formula & case & functional & remark & result \\
\hline
baddeleyite-type HfO2 & nearest-neighbor H_{i}–F_{i} pair, most favourable atomic arrangement for each defect charge & r2SCAN & not checked against measurements & relaxation volume in charge state 0 5.3 Å^3; formation energy sensitivity to equibiaxial tensile strain in the (001) plane for the defect with charge 0, ∂E_form/∂ε 13 meV/%; slope of defect formation energy vs. axial tensile strain, uniaxial stress in the [100] direction, q = 0 11 meV/% \\
pseudomorphic Mo on Zn(0001) & 3 monolayers & r²SCAN+rVV10 & - & surface work function 5.57 eV; shortest adlayer–Zn(substrate) interatomic distance, first adlayer 2.81 angstrom; average Bader charge of the first-layer atoms 0.05 e; layer-resolved Hirshfeld spin moment per atom of the top layer, absolute value 0.00 μB; top-layer d-band center, εd − EF -0.09 eV \\
pristine Rh(111) & C atom (in CO; bonded to O, and to 3 Rh of the surface) of the adsorbed product of the step CoCp(CO)2 → Co(C5H5)(CO)* + CO*, adsorbed at a surface density of 1.01 × 10¹⁴ per cm² & RPBE ΔSCF on r²SCAN+rVV10 geometries & its lab check passed, but had no case like this; the product may have lower forms & binding energy Eb of the carbon 1s level with respect to the Fermi energy after calibration to one experimental line 285.24 eV \\
layered hexagonal (held flat) Zn0.67Mg0.33O with uncompensated vacancies on 6.25% of the O sites & 0 GPa, Zn32Mg16O45 quasirandom supercell, single configuration & r2SCAN & not checked against measurements & unit-cell dimension a 3.409 angstrom; c-axis length 4.370 angstrom \\